Relaxed structures from a DFT study of Zr(MeCp)2(CH3) adsorbed on Si-terminated ZrSi2(021) (axes c < a < b)

They can include metastable forms and reference structures, such as a clean host or a free molecule. Learned potentials proposed many of the starting structures, and made any amorphous part.

A slab (C13H17Si60Zr31), relaxed in rev-vdW-DF2 with the first 50 atoms held:
121
Lattice="12.395 0 0 -1.3933 12.3164 0 0 0 27.5" pbc="T T F"
Si 7.082 2.377 6
Si 4.324 4.841 6
Si 1.566 7.304 6
Si 11.204 9.767 6
Si 8.446 12.23 6
Si 2.045 2.289 6.352
Si 11.682 4.753 6.352
Si 8.925 7.216 6.352
Si 6.167 9.679 6.352
Si 3.409 12.143 6.352
Zr 0.223 0.25 7.045
Zr 9.861 2.713 7.045
Zr 7.103 5.177 7.045
Zr 4.345 7.64 7.045
Zr 1.588 10.103 7.045
Zr 7.454 0.019 7.301
Zr 4.696 2.482 7.301
Zr 1.939 4.946 7.301
Zr -0.819 7.409 7.301
Zr 8.818 9.872 7.301
Si 2.875 0.443 7.993
Si 0.117 2.906 7.993
Si 9.754 5.369 7.993
Si 6.997 7.833 7.993
Si 4.239 10.296 7.993
Si 10.233 0.355 8.345
Si 7.476 2.818 8.345
Si 4.718 5.282 8.345
Si 1.96 7.745 8.345
Si -0.797 10.208 8.345
Si 5.992 1.158 9.291
Si 3.235 3.621 9.291
Si 0.477 6.085 9.291
Si 10.114 8.548 9.291
Si 7.357 11.011 9.291
Si 0.956 1.07 9.642
Si 10.593 3.533 9.642
Si 7.835 5.997 9.642
Si 5.078 8.46 9.642
Si 2.32 10.923 9.642
Zr 8.771 1.494 10.335
Zr 6.014 3.957 10.335
Zr 3.256 6.421 10.335
Zr 0.499 8.884 10.335
Zr 10.136 11.347 10.335
Zr 3.607 1.263 10.591
Zr 0.849 3.726 10.591
Zr 10.487 6.189 10.591
Zr 7.729 8.653 10.591
Zr 4.971 11.116 10.591
Si 3.154 9.089 11.247
Si 11.444 1.693 11.27
Si 8.675 4.16 11.255
Si 5.917 6.622 11.27
Si 0.397 11.559 11.273
Si 6.408 1.608 11.655
Si 3.628 4.056 11.665
Si 0.874 6.55 11.651
Si 10.525 9.015 11.661
Si 7.777 11.473 11.661
Si 11.796 4.893 12.563
Si 9.058 7.374 12.592
Si 6.312 9.833 12.591
Si 3.533 12.272 12.562
Si 2.212 2.469 12.709
Si 9.502 2.27 12.986
Si 6.728 4.734 13.032
Si 3.939 7.216 12.997
Si 1.188 9.686 12.995
Si 10.841 12.133 13.015
Zr 7.633 0.215 13.639
Zr 2.067 5.171 13.636
Zr -0.645 7.609 13.641
Zr 4.916 2.636 13.653
Zr 8.997 10.073 13.657
Zr 9.392 4.976 13.831
Zr 6.653 7.457 13.83
Zr 3.888 9.885 13.816
Zr 2.517 0.066 13.874
Zr -0.213 2.512 13.868
Si 10.391 0.541 14.533
Si 7.693 2.941 14.476
Si 4.742 5.357 14.492
Si 2.075 7.953 14.481
Si -0.633 10.38 14.535
Si 5.087 0.073 14.883
Si -0.466 5.078 14.884
Si 9.223 7.547 14.93
Si 6.457 10.021 14.928
Si 2.377 2.637 15.14
H 5.057 7.378 16.021
C 5.396 6.324 16.071
H 5.815 1.959 16.172
H 6.5 6.281 16.184
H 1.373 6.376 16.431
H 7.024 4.167 17.028
C 5.552 2.507 17.072
Zr 3.775 4.298 17.106
H 5.067 6.043 17.121
H 0.609 3.891 17.175
C 1.757 5.816 17.277
H 3.285 8.167 17.293
C 6.211 3.659 17.544
C 1.339 4.516 17.681
H 3.916 1.254 17.949
C 4.57 2.12 18.024
C 2.672 6.328 18.244
C 3.217 7.721 18.297
C 5.671 4.002 18.816
H 4.205 7.765 18.779
C 2.009 4.21 18.886
H 2.535 8.36 18.882
C 4.677 3.025 19.112
C 2.832 5.321 19.229
H 6.408 6.005 19.198
H 1.895 3.29 19.454
C 6.214 5.059 19.728
H 4.109 2.978 20.037
H 3.449 5.412 20.119
H 7.176 4.729 20.152
H 5.541 5.269 20.57

A slab (C13H17Si60Zr31), relaxed in rev-vdW-DF2 with the first 50 atoms held:
121
Lattice="12.395 0 0 -1.3933 12.3164 0 0 0 27.5" pbc="T T F"
Si 7.082 2.377 6
Si 4.324 4.841 6
Si 1.566 7.304 6
Si 11.204 9.767 6
Si 8.446 12.23 6
Si 2.045 2.289 6.352
Si 11.682 4.753 6.352
Si 8.925 7.216 6.352
Si 6.167 9.679 6.352
Si 3.409 12.143 6.352
Zr 0.223 0.25 7.045
Zr 9.861 2.713 7.045
Zr 7.103 5.177 7.045
Zr 4.345 7.64 7.045
Zr 1.588 10.103 7.045
Zr 7.454 0.019 7.301
Zr 4.696 2.482 7.301
Zr 1.939 4.946 7.301
Zr -0.819 7.409 7.301
Zr 8.818 9.872 7.301
Si 2.875 0.443 7.993
Si 0.117 2.906 7.993
Si 9.754 5.369 7.993
Si 6.997 7.833 7.993
Si 4.239 10.296 7.993
Si 10.233 0.355 8.345
Si 7.476 2.818 8.345
Si 4.718 5.282 8.345
Si 1.96 7.745 8.345
Si -0.797 10.208 8.345
Si 5.992 1.158 9.291
Si 3.235 3.621 9.291
Si 0.477 6.085 9.291
Si 10.114 8.548 9.291
Si 7.357 11.011 9.291
Si 0.956 1.07 9.642
Si 10.593 3.533 9.642
Si 7.835 5.997 9.642
Si 5.078 8.46 9.642
Si 2.32 10.923 9.642
Zr 8.771 1.494 10.335
Zr 6.014 3.957 10.335
Zr 3.256 6.421 10.335
Zr 0.499 8.884 10.335
Zr 10.136 11.347 10.335
Zr 3.607 1.263 10.591
Zr 0.849 3.726 10.591
Zr 10.487 6.189 10.591
Zr 7.729 8.653 10.591
Zr 4.971 11.116 10.591
Si 5.922 6.638 11.248
Si 11.429 1.692 11.274
Si 8.685 4.154 11.258
Si 3.152 9.105 11.268
Si 0.398 11.549 11.269
Si 3.621 4.057 11.637
Si 6.399 1.603 11.652
Si 0.877 6.539 11.652
Si 10.524 9.006 11.652
Si 7.757 11.466 11.675
Si 2.172 2.432 12.6
Si 11.807 4.895 12.59
Si 9.045 7.352 12.556
Si 3.537 12.271 12.584
Si 6.285 9.828 12.657
Si 9.466 2.276 13.026
Si 6.751 4.727 13.008
Si 3.96 7.24 12.999
Si 1.187 9.681 13.023
Si 10.835 12.13 13.017
Zr 4.879 2.674 13.626
Zr 2.094 5.138 13.631
Zr -0.654 7.602 13.634
Zr 9.01 10.066 13.633
Zr 7.623 0.233 13.655
Zr 9.403 4.977 13.848
Zr 6.653 7.452 13.841
Zr 2.526 0.05 13.858
Zr -0.237 2.507 13.866
Zr 3.884 9.894 13.883
Si 4.814 5.406 14.38
Si 2.05 7.852 14.433
Si 10.383 0.512 14.541
Si -0.656 10.379 14.542
Si 7.625 2.988 14.556
Si 5.096 0.21 14.903
Si 2.344 2.623 14.939
Si -0.417 5.079 14.925
Si 9.239 7.535 14.865
Si 6.515 10.079 15.083
C 5.528 6.195 16.035
H 6.5 6.784 15.982
H 2.996 10.02 16.023
H 4.7 6.775 16.509
H 5.801 5.361 16.698
C 3.557 9.739 16.922
H 8.932 9.511 17.043
H 8.469 6.854 17.23
H 2.713 7.715 17.32
Zr 5.827 8.73 17.349
H 4.612 11.645 17.457
C 3.3 8.564 17.672
C 4.3 10.641 17.739
C 8.311 9.016 17.785
C 8.053 7.627 17.875
H 6.822 5.268 18.74
C 7.611 9.65 18.842
C 7.208 7.377 18.999
C 3.854 8.722 18.968
C 4.467 10.013 19
H 7.598 10.72 19.043
C 6.856 6.023 19.538
C 6.962 8.637 19.602
H 3.556 6.743 19.777
H 4.953 10.46 19.863
H 5.89 6.018 20.061
C 3.641 7.786 20.116
H 7.622 5.693 20.258
H 6.382 8.794 20.508
H 2.699 8.039 20.63
H 4.443 7.843 20.864

A slab (C13H17Si60Zr31), relaxed in rev-vdW-DF2 with the first 50 atoms held:
121
Lattice="12.395 0 0 -1.3933 12.3164 0 0 0 27.5" pbc="T T F"
Si 7.082 2.377 6
Si 4.324 4.841 6
Si 1.566 7.304 6
Si 11.204 9.767 6
Si 8.446 12.23 6
Si 2.045 2.289 6.352
Si 11.682 4.753 6.352
Si 8.925 7.216 6.352
Si 6.167 9.679 6.352
Si 3.409 12.143 6.352
Zr 0.223 0.25 7.045
Zr 9.861 2.713 7.045
Zr 7.103 5.177 7.045
Zr 4.345 7.64 7.045
Zr 1.588 10.103 7.045
Zr 7.454 0.019 7.301
Zr 4.696 2.482 7.301
Zr 1.939 4.946 7.301
Zr -0.819 7.409 7.301
Zr 8.818 9.872 7.301
Si 2.875 0.443 7.993
Si 0.117 2.906 7.993
Si 9.754 5.369 7.993
Si 6.997 7.833 7.993
Si 4.239 10.296 7.993
Si 10.233 0.355 8.345
Si 7.476 2.818 8.345
Si 4.718 5.282 8.345
Si 1.96 7.745 8.345
Si -0.797 10.208 8.345
Si 5.992 1.158 9.291
Si 3.235 3.621 9.291
Si 0.477 6.085 9.291
Si 10.114 8.548 9.291
Si 7.357 11.011 9.291
Si 0.956 1.07 9.642
Si 10.593 3.533 9.642
Si 7.835 5.997 9.642
Si 5.078 8.46 9.642
Si 2.32 10.923 9.642
Zr 8.771 1.494 10.335
Zr 6.014 3.957 10.335
Zr 3.256 6.421 10.335
Zr 0.499 8.884 10.335
Zr 10.136 11.347 10.335
Zr 3.607 1.263 10.591
Zr 0.849 3.726 10.591
Zr 10.487 6.189 10.591
Zr 7.729 8.653 10.591
Zr 4.971 11.116 10.591
Si 11.432 1.697 11.264
Si 8.671 4.162 11.265
Si 5.917 6.621 11.265
Si 3.163 9.084 11.26
Si 0.403 11.551 11.287
Si 6.408 1.627 11.659
Si 3.651 4.085 11.661
Si 0.89 6.55 11.664
Si 10.522 9.001 11.658
Si 7.774 11.475 11.663
Si 2.186 2.448 12.595
Si 11.825 4.909 12.597
Si 9.057 7.366 12.586
Si 6.31 9.837 12.594
Si 3.552 12.303 12.587
Si 9.47 2.305 12.985
Si 6.72 4.749 13.013
Si 3.978 7.203 12.989
Si 1.194 9.683 13.045
Si 10.853 12.104 13.083
Zr 7.637 0.225 13.643
Zr 4.881 2.69 13.649
Zr 2.12 5.147 13.647
Zr 8.988 10.067 13.649
Zr -0.64 7.602 13.66
Zr 3.895 9.903 13.835
Zr 2.548 0.073 13.854
Zr -0.232 2.512 13.851
Zr 9.409 4.982 13.865
Zr 6.646 7.447 13.863
Si 10.342 0.564 14.481
Si 7.633 2.995 14.529
Si 4.875 5.459 14.531
Si 2.131 7.88 14.479
Si -0.602 10.333 14.642
Si 5.116 0.173 14.916
Si 2.343 2.628 14.935
Si -0.412 5.079 14.934
Si 9.216 7.547 14.916
Si 6.455 10.018 14.928
H 2.414 10.296 16.253
H 8.887 10.536 16.551
H 11.887 0.38 16.815
H -0.195 7.17 17.285
H 10.463 7.554 17.328
C 2.048 10.158 17.265
C 9.531 10.757 17.402
H 2.098 7.944 17.51
Zr -0.431 9.981 17.564
C 10.35 11.913 17.558
C 11.434 7.782 17.795
C 1.88 8.923 17.931
H 1.658 12.265 17.924
H 8.405 8.275 18.02
C 1.641 11.199 18.143
C 9.585 9.988 18.592
H 11.379 7.439 18.841
C 10.933 11.854 18.838
C 8.72 8.817 18.924
C 1.378 9.177 19.236
H 0.605 0.277 19.262
H 7.806 9.167 19.43
C 1.235 10.586 19.359
C 10.495 10.649 19.465
H 9.223 8.106 19.594
H 1.004 7.164 19.909
C 1.171 8.168 20.32
H 0.892 11.102 20.253
H 10.752 10.317 20.47
H 2.065 8.118 20.964
H 0.317 8.424 20.964

A slab (C13H17Si60Zr31), relaxed in rev-vdW-DF2 with the first 50 atoms held:
121
Lattice="12.395 0 0 -1.3933 12.3164 0 0 0 27.5" pbc="T T F"
Si 7.082 2.377 6
Si 4.324 4.841 6
Si 1.566 7.304 6
Si 11.204 9.767 6
Si 8.446 12.23 6
Si 2.045 2.289 6.352
Si 11.682 4.753 6.352
Si 8.925 7.216 6.352
Si 6.167 9.679 6.352
Si 3.409 12.143 6.352
Zr 0.223 0.25 7.045
Zr 9.861 2.713 7.045
Zr 7.103 5.177 7.045
Zr 4.345 7.64 7.045
Zr 1.588 10.103 7.045
Zr 7.454 0.019 7.301
Zr 4.696 2.482 7.301
Zr 1.939 4.946 7.301
Zr -0.819 7.409 7.301
Zr 8.818 9.872 7.301
Si 2.875 0.443 7.993
Si 0.117 2.906 7.993
Si 9.754 5.369 7.993
Si 6.997 7.833 7.993
Si 4.239 10.296 7.993
Si 10.233 0.355 8.345
Si 7.476 2.818 8.345
Si 4.718 5.282 8.345
Si 1.96 7.745 8.345
Si -0.797 10.208 8.345
Si 5.992 1.158 9.291
Si 3.235 3.621 9.291
Si 0.477 6.085 9.291
Si 10.114 8.548 9.291
Si 7.357 11.011 9.291
Si 0.956 1.07 9.642
Si 10.593 3.533 9.642
Si 7.835 5.997 9.642
Si 5.078 8.46 9.642
Si 2.32 10.923 9.642
Zr 8.771 1.494 10.335
Zr 6.014 3.957 10.335
Zr 3.256 6.421 10.335
Zr 0.499 8.884 10.335
Zr 10.136 11.347 10.335
Zr 3.607 1.263 10.591
Zr 0.849 3.726 10.591
Zr 10.487 6.189 10.591
Zr 7.729 8.653 10.591
Zr 4.971 11.116 10.591
Si 11.441 1.698 11.276
Si 8.675 4.162 11.265
Si 5.916 6.622 11.27
Si 3.159 9.084 11.263
Si 0.403 11.559 11.253
Si 6.405 1.621 11.658
Si 3.634 4.075 11.669
Si 0.887 6.53 11.669
Si 10.525 9.012 11.653
Si 7.768 11.473 11.658
Si 2.169 2.442 12.606
Si 9.06 7.377 12.598
Si 6.308 9.833 12.596
Si 3.55 12.298 12.59
Si 11.84 4.883 12.659
Si 9.469 2.295 13.015
Si 6.713 4.745 13.02
Si 3.973 7.19 13.018
Si 1.185 9.712 12.98
Si 10.858 12.13 12.996
Zr 7.633 0.222 13.643
Zr 4.881 2.687 13.642
Zr -0.636 7.631 13.637
Zr 8.998 10.066 13.637
Zr 2.139 5.144 13.677
Zr 2.52 0.082 13.836
Zr 9.407 4.989 13.845
Zr 3.888 9.913 13.848
Zr -0.216 2.502 13.893
Zr 6.648 7.437 13.867
Si 10.376 0.474 14.429
Si 2.076 7.955 14.409
Si 7.631 3.011 14.538
Si 4.882 5.425 14.536
Si -0.634 10.403 14.533
Si 5.101 0.165 14.925
Si 9.222 7.565 14.938
Si 6.465 10.01 14.931
Si -0.43 5.162 15.031
Si 2.329 2.571 15.142
H 10.428 2.688 16.219
H 2.673 6.63 16.41
H -0.003 7.716 16.576
H -0.013 0.895 16.739
C 2.963 2.241 17.003
H 4.023 2.53 17.025
H 2.874 1.149 17.095
C 11.077 2.677 17.094
Zr 0.898 3.947 17.234
C 2.289 6.134 17.298
C 12.087 1.724 17.38
H 9.781 5.199 17.387
C 0.116 7.559 17.658
H 3.954 4.746 17.772
H 2.538 2.63 17.962
C 2.985 5.16 18.042
C 1.059 6.44 17.961
H 11.516 7.385 18.091
H 0.508 8.505 18.069
C 10.959 3.576 18.195
C 9.939 4.663 18.336
H 8.966 4.236 18.63
C 0.204 2.019 18.676
H 10.227 5.396 19.104
C 1.014 5.62 19.117
H 0.966 1.454 19.207
C 11.883 3.131 19.182
C 2.19 4.815 19.169
H 0.227 5.658 19.865
H 2.454 4.115 19.958
H -0.388 3.562 20.172
